First-principles data

PET-OMat-S (machine-learned potential) gives the (110) surface of Cr3MnGaAl (P4mm) (8.2 Å film) a surface energy of 1.99 J/m².